Task: estimate the ωB97M(2) with measured sublimation enthalpies and rev-vdW-DF2's formation energy of the solid result for the reaction MoBr4(g) + 4/3 Si3H8(g) → MoSi2(s) + 2 SiBr2(g) + 16/3 H2(g) (remark: the same calculation in ωB97M-V missed its lab check).
Answer: 298 K reaction enthalpy -2.19 eV